- In-Ga-O in the amorphous phase (In:Ga at. ratio 3:1), O atom (bonded to 3 In and 1 Ga; 2.90 Å from the defect) at an O vacancy holding one H (charge +1; as H on metal; the missing O was bonded to 2 In and 2 Ga; nearest metals Ga at 1.9 Å, In at 2.3 Å, Ga at 2.4 Å, In at 2.5 Å and Ga at 3.4 Å): HSE06 on r2SCAN geometries (remark: such values missed their lab check; a learned potential made the glass; the structure isn't a minimum in HSE06; includes a lasting rearrangement of the glass) electric quadrupole coupling constant C_Q of the O-17 nucleus 3.22 MHz
- amorphous indium gallium zinc oxide with an atomic ratio of In:Ga:Zn = 3:1:1, O atom (bonded to 1 In, 1 Ga and 1 Zn at 1.82 to 2.09 Å) (the lower in coupling of 2 such), quenched structure 8, no defects: r2SCAN with semicore states (remark: such values missed their lab check; a learned potential made the glass) electric quadrupole coupling constant C_Q of the O-17 nucleus -3.70 MHz